First-principles data

[DFT-HSE06] FeF2 (010) (space group Pbcn), 11.5 Å film (remark: not the ground state; doubtful: it includes the strain energy of another functional's geometry): surface energy = 0.71 J/m²
[DFT-PBEsol] Mg2Ir2Si (100) (space group P4/mbm), 12.2 Å film: surface energy = 1.96 J/m²
[HISS] Ti2Au2C (10-11) (space group R-3m), 5.2 Å film (remark: doubtful: it includes the strain energy of another functional's geometry): surface energy = 1.68 J/m²
[DFT-HSE06] Ca2CdO3 (10-10) (space group P-3m1), 11.7 Å film: surface energy = 1.87 J/m²